formula & space group & functional & result \\
\hline
Y$_{3}$Se$_{2}$S & Immm & DFT (r2SCAN) & daylight through a 10 nm film 70 %; width of hyperbolic range 0.00 eV; mean interband ε2 from 800 to 2500 nm 19 \\
Y$_{3}$Se$_{2}$ & P$\bar{3}$m1 & r²SCAN+rVV10 & reflectance (450 nm) 28 %; reflectance (550 nm) 56 %; reflectance (633 nm) 59 %; reflectance (650 nm) 58 % \\
Yb$_{2}$InGe$_{2}$ & P4/mbm & DFT (r2SCAN) & states at the Fermi level per eV per atom of its element (Yb 5d) 0.37; states at the Fermi level per eV per atom of its element (Yb 4f) 1.37; states at the Fermi level per eV per atom of its element (In 5s) 0.041; states at the Fermi level per eV per atom of its element (In 5p) 0.21; states at the Fermi level per eV per atom of its element (Ge 4s) 0.021; states at the Fermi level per eV per atom of its element (Ge 4p) 0.29 \\
Ta$_{3}$Ga$_{2}$ & P4/mbm & DFT (r2SCAN) & mean Bader basin volume (Ta) 16.6 Å³; mean Bader basin volume (Ga) 16.1 Å³ \\
Hg$_{2}$NiPoO$_{6}$ & R$\bar{3}$ & r²SCAN+U & sizes of spin moments (with spin-orbit coupling, Ni) 1.66 μB \\
La$_{2}$Pt$_{3}$GeSi$_{4}$ & P$\bar{4}$m2 & hybrid DFT (HSE06) & theoretical band gap 0.00 eV \\
ScRh$_{2}$Sn & I4/mmm & DFT (r2SCAN) & states at the Fermi level 0.30 per eV per atom \\
Cs2NaCoH6 & P-3m1 & DFT (r2SCAN) & mean Bader charge (Cs) 0.80 e; mean Bader charge (Na) 0.82 e; mean Bader charge (Co) 0.46 e; mean Bader charge (H) -0.48 e \\